{"formula": "monoclinic BiAs3Se6", "sg": "P2_1/m, monoclinic", "case": "ε_biax = -0.75% in the (001) plane", "xc": "HSE06", "calculated direct gap E_g,dir [eV]": 1.298}
{"formula": "trigonal Hf2TaSe3Te3", "sg": "P3m1, trigonal", "xc": "r²SCAN", "N(E) within ~0.2 eV of E_F [states/eV per atom]": 0.397}
{"formula": "LiMgPdSn-type CrFeCoGe", "case": "(001) in-plane biaxial strain of +1.6%, no out-of-plane cell relaxation", "xc": "GGA-PBEsol", "m_L (most magnetic element) [μB]": -0.008, "energy relative to the unstrained structure [meV atom⁻¹]": 8.322, "half-trace of the in-plane stress tensor (compression negative) [GPa]": 7.311}
{"formula": "trigonal SiP2O6F2", "sg": "P-3, trigonal", "xc": "rev-vdW-DF2", "electron effective mass m* [mₑ]": 0.56}
{"formula": "hexagonal ditungsten trinitride (W2N3)", "sg": "P6_3/mmc, hexagonal", "case": "uniaxial [0001] strain of +2.4%", "xc": "HISS+SOC", "calculated E_g [eV]": 0.00}
{"formula": "stannite Cu2CdGeSe4", "sg": "I-42m", "case": "-1.5% biaxial strain in the (100) plane", "xc": "PET-OMat-S+D3(BJ) (machine-learned potential)", "energy relative to the unstrained structure [meV atom⁻¹]": 1.811, "half-trace of the in-plane stress tensor (compression negative) [GPa]": -0.845}
{"formula": "HfTaVN3", "sg": "P3m1", "xc": "MS2", "mean atomic volume [Å³/atom]": 10.2}
{"formula": "rhombohedral Au6Al", "sg": "R-3, rhombohedral", "xc": "r2SCAN+D3(BJ)", "N(E) within ~0.2 eV of E_F [states/eV per atom]": 0.298}
{"formula": "cubic RbVBr6", "sg": "F-43m, cubic", "xc": "r²SCAN", "mean atomic volume [Å³/atom]": 35.0}
{"formula": "tetragonal RhCo6Pt", "sg": "P4/mmm, tetragonal", "case": "ε_biax = -1.5% in the (100) plane", "xc": "PBEsol+DMFT", "long-time d-shell moment in the paramagnet (maximum over sites) [μB]": 0.818, "largest instantaneous d-shell magnetic moment [μB]": 1.652, "mass enhancement factor": 2.182}
{"formula": "Heusler TiCo2Sn", "case": "ε_biax = -1.5% in the (110) plane", "xc": "MACE-MPA-0 (machine-learned potential)", "energy relative to the unstrained structure [meV atom⁻¹]": 5.777, "half-trace of the in-plane stress tensor (compression negative) [GPa]": -4.599}
{"formula": "triclinic AlTeF", "sg": "P-1, triclinic", "xc": "r2SCAN+D3(BJ)", "mean atomic volume [Å³/atom]": 22.6}
{"formula": "Mo2SSe2Te", "sg": "P3m1", "case": "+3% biaxial strain in the (0001) plane", "xc": "HSE06", "calculated direct gap E_g,dir [eV]": 0.705}
{"formula": "monoclinic Sn2SSe3", "sg": "C2/m, monoclinic", "case": "C2/m ordered phase, 39% dissimilar pairs", "xc": "HSE06+D3(BJ)", "remark": "doubtful: it includes the strain energy of another functional's geometry", "ΔE relative to the Cm ordered structure (50% unlike pairs) [meV atom⁻¹]": -0.655}
{"formula": "cubic Ca6AlGaO2", "sg": "Fm-3m, cubic", "xc": "r²SCAN", "ρ [g/cm3]": 2.759, "⟨d_NN⟩ [Å]": 2.603, "lattice constant a [Å]": 9.614, "average nearest-neighbor distance at the 12-coordinate Ga site [Å]": 3.399}
{"formula": "monoclinic Ti4CoAl3", "sg": "Cm, monoclinic", "xc": "PET-OMat-S (machine-learned potential)", "mean atomic volume [Å³/atom]": 15.6}